{"compound": "In5GaSb6", "space_group": "P3m1", "method": "PET-OMat-S (machine-learned potential)", "remark": "without LO-TO splitting", "highest phonon wavenumber at q = 0 (without LO–TO splitting) [cm⁻¹]": 187}
{"compound": "Os2ThB2", "space_group": "#70", "system": "+1.5% (010) biaxial strain", "method": "PBEsol", "remark": "without LO-TO splitting", "highest phonon wavenumber at q = 0 (without LO–TO splitting) [cm⁻¹]": 782}